Calculated properties

[ωB97M-V/SMD//B3LYP-D4] the aqueous cleavage of the Ge-N bond of Ge(OH)3-NH2 (a cluster model of the oxidised surface of a nitride of Ge) by F⁻, 3 further explicit waters, etchant at 1 mol/L, associative path (remark: this method missed its lab check): Gibbs free energy of the third intermediate (adduct) relative to the separated reactants at 25 °C = 21.8 kJ/mol, relative Gibbs energy of TS4 (Ge-N bond breaking, 25 °C, separated reactants set to zero) = 36.5 kJ/mol, Gibbs free energy of the product complex relative to the separated reactants at 25 °C = -10.0 kJ/mol
[ωB97M-V/SMD//B3LYP-D4] the aqueous cleavage of the Si-N bond of SiF3-NHSiH3 (a cluster model of silicon nitride) by water (helped by H2PO4⁻), 3 further explicit waters, etchant at 1 mol/L, associative path (remark: this method missed its lab check): Gibbs free energy of the third intermediate (adduct) relative to the separated reactants at 25 °C = -31.5 kJ/mol, G_rel of the 4th intermediate (adduct, 25 °C, separated reactants as reference) = -44.2 kJ/mol, free-energy difference at 25 °C (fifth transition state, with Si–O cleavage, minus separated reactants) = 4.5 kJ/mol, Gibbs energy change from the separated reactants to the fifth intermediate (adduct) at 25 °C = -18.3 kJ/mol, Gibbs energy of the sixth transition state relative to the separated reactants (Si-O forms, 25 °C) = -0.6 kJ/mol, Gibbs free energy of intermediate 6 (adduct) relative to the separated reactants at 25 °C = -27.0 kJ/mol
[ωB97M-V/C-PCM//B3LYP-D4] HF-assisted Si(NH2)3-N(SiH3)2 + H2O reaction (aqueous Si–N cleavage, silicon nitride cluster model), 3 further explicit waters, etchant at 1 mol/L, associative path (remark: this method missed its lab check): Gibbs free energy of the third intermediate (adduct) relative to the separated reactants at 25 °C = -49.3 kJ/mol, free energy ΔG at 25 °C of transition state 4 (formation of the Si-O bond) relative to the free reactants = 25.7 kJ/mol, G_rel of the 4th intermediate (adduct, 25 °C, separated reactants as reference) = 1.0 kJ/mol, Gibbs free energy change from the isolated reactants to the fifth transition state, which involves 2 hydrogen transfers, at 25 °C = 11.4 kJ/mol, Gibbs energy change from the separated reactants to the fifth intermediate (adduct) at 25 °C = -63.8 kJ/mol, Gibbs energy of the sixth transition state relative to the separated reactants (2 H transfers, 25 °C) = 30.2 kJ/mol
[r2SCAN-D4/SMD//B3LYP-D4] Si–N bond cleavage in Si(CH3)(NH2)2-NHSiH3 (a cluster model of SiCN) by H3PO4 in aqueous solution, 3 further explicit waters, etchant at 1 mol/L, associative path (remark: this method missed its lab check): Gibbs free energy of the third intermediate (adduct) relative to the separated reactants at 25 °C = -27.2 kJ/mol, free energy of TS4 (2 hydrogen transfers) relative to the isolated reactants at 25 °C = -26.4 kJ/mol, G_rel of the 4th intermediate (adduct, 25 °C, separated reactants as reference) = -47.0 kJ/mol, free-energy difference at 25 °C (fifth transition state, with Si–N cleavage, minus separated reactants) = -30.8 kJ/mol, Gibbs free energy of the product complex relative to the separated reactants at 25 °C = -95.0 kJ/mol
[PBE0-D3(BJ)/SMD//B3LYP-D4] the aqueous cleavage of the Ge-Si bond of Ge(SiH3)F2-SiH3 (a cluster model of SiGe) by HF2⁻, 3 further explicit waters, etchant at 1 mol/L, associative path (remark: this method missed its lab check): Gibbs free energy of the third intermediate (adduct) relative to the separated reactants at 25 °C = 75.6 kJ/mol, relative Gibbs energy of TS4 (Ge-Si bond breaking, 25 °C, separated reactants set to zero) = 146.4 kJ/mol, Gibbs energy of the fourth intermediate relative to the separated reactants (with the bond broken and a new group on the center, 25 °C) = 133.6 kJ/mol, Gibbs free energy of the product complex relative to the separated reactants at 25 °C = -8.6 kJ/mol
[ωB97M-V/C-PCM//B3LYP-D4] aqueous cleavage of the Si-O bond of SiF-O at a corner of the cage Si4O6, whose other corners bear H (a cluster model of SiO2) by acid hydrolysis with H3O⁺, 3 further explicit waters, etchant at 1 mol/L, associative path (remark: this method missed its lab check; probably too high, as the hydronium must stay beside the bond): Gibbs free energy of the third intermediate (adduct) relative to the separated reactants at 25 °C = 56.8 kJ/mol, relative Gibbs energy of TS4 (Si-O bond breaking, 25 °C, separated reactants set to zero) = 60.3 kJ/mol, Gibbs free energy of the product complex relative to the separated reactants at 25 °C = -23.8 kJ/mol
[ωB97M-V/SMD//B3LYP-D4] Ti–O bond cleavage in Ti(OH)3-OTi(OH)3 (a cluster model of TiO2) by H3PO4 in aqueous solution, 3 further explicit waters, etchant at 1 mol/L, a path on which the metal first binds the new group (remark: this method missed its lab check; includes the metal's uptake of water; the metal may hold too few waters; forms with a further bridge, which can be much lower, were left out): ΔG of INT3 vs. separated reactants (bond intact, new ligand other than H2O on the metal, 25 °C) = -9.2 kJ/mol, Gibbs free energy of the product complex relative to the separated reactants at 25 °C = 15.5 kJ/mol
[LC-ωPBE-D3(BJ)/SMD//B3LYP-D4] the aqueous cleavage of the Si-O bond of Si(NH2)(OH)2-OSiH3 (a cluster model of silicon oxynitride) by HF, 3 further explicit waters, etchant at 1 mol/L, associative path (remark: this method missed its lab check): Gibbs free energy of the third intermediate (adduct) relative to the separated reactants at 25 °C = 18.9 kJ/mol, relative Gibbs energy of TS4 (Si-O bond breaking, 25 °C, separated reactants set to zero) = 24.0 kJ/mol, Gibbs free energy of the product complex relative to the separated reactants at 25 °C = -29.1 kJ/mol